According to DFT (LDA), MgCdSe2 [No. 156] has an orientationally averaged effective hole mass (harmonic average) of 0.313 m_0.
At the DFT (LDA) level, GeSiO4 [No. 5] (pressure: 6 GPa) (remark: doubtful) shows an orientationally averaged effective hole mass (harmonic average) of 2.626 m_0.
At the DFT (PBE) level, MnZn4S5 [P63mc] shows an orientationally averaged effective hole mass (harmonic average) of 0.691 m_0, a largest atomic spin magnetic moment of 4.194 μ_B and a ΔE relative to the P3m1 ordered structure (20% unlike pairs) of -0.382 meV per atom.
At the DFT (LDA) level, In2ScAlO6 [No. 8] (uniaxial strain ∥ [100]: -3%) shows an orientationally averaged effective hole mass (harmonic average) of 2.396 m_0.